{"compound": "a-GeSe₂", "system": "reaction Se-Se + HF → Se-F + H-Se of one molecule with one Se-Se bond, at one 2.41 Å bond picked for a low transition state and for a low product, with the attacked Se bonded to 1 Ge and 1 Se, and the leaving Se to 1 Ge and 1 Se at an angle of 86° to the bond", "method": "transition-state theory on r2SCAN+rVV10", "remark": "not checked against measurements; a learned potential made the glass; no tunnelling or back reaction", "common logarithm of the preexponential factor A in s⁻¹ (T = 25 °C, zero-point contribution included)": 12.9, "log10 of the first-order rate constant in s⁻¹ at 400 °C for a molecule adjacent to the bond": 1.1, "log10(r/s⁻¹) for the per-bond rate r at 400 °C and an equilibrium gas pressure of 1 bar": -0.8, "common logarithm of the preexponential factor A in s⁻¹ (T = 400 °C, zero-point contribution included)": 11.7, "log10 of the first-order rate constant in s⁻¹ at 900 °C for a molecule adjacent to the bond": 5.3, "log10(r/s⁻¹) for the per-bond rate r at 900 °C and an equilibrium gas pressure of 1 bar": 1.9}
{"compound": "a-Si₂N₂O", "system": "reaction Si-O + H2 → Si-H + H-O of one molecule with one Si-O bond, one 1.68 Å bond chosen for a low-energy final state, first coordination shell 3 O + 1 N around the attacked Si and 2 Si around the leaving O, whose bond angle is 89°", "method": "transition-state theory on r2SCAN+rVV10", "remark": "not checked against measurements; a learned potential made the glass; no tunnelling or back reaction", "common logarithm of the preexponential factor A in s⁻¹ (T = 900 °C, zero-point contribution included)": 12.4}
{"compound": "fluorosilicate glass (SiOF) with 7% F (modelled as Si36F8O68)", "system": "reaction Si-F + HCl → Si-Cl + HF of one molecule with one Si-F bond, at one 1.58 Å bond picked for a low transition state, with the attacked Si bonded to F at 1.58, O at 1.60, O at 1.61 and O at 1.61 Å, and the leaving F to 1 Si", "method": "transition-state theory on r2SCAN+rVV10", "remark": "not checked against measurements; the glass is a bond-switching model; no tunnelling or back reaction", "common logarithm of the preexponential factor A in s⁻¹ (T = 900 °C, zero-point contribution included)": 12.2}
{"compound": "amorphous hydrogenated silicon-rich nitride (SiN:H) with 13 atomic percent hydrogen (simulation cell Si₅₂N₅₆H₁₆)", "system": "reaction Si-N + H2O → Si-OH + H-N of one molecule with one Si-N bond, at one 1.75 Å bond picked for a low transition state, with the attacked Si bonded to 3 N and 1 Si, and the leaving N to 1 H and 2 Si at angles of 109° and 123° to the bond", "method": "transition-state theory on r2SCAN+rVV10", "remark": "not checked against measurements; the glass is a bond-switching model; the attacked bond doesn't fully break; no tunnelling or back reaction", "common logarithm of the preexponential factor A in s⁻¹ (T = 900 °C, zero-point contribution included)": 11.0}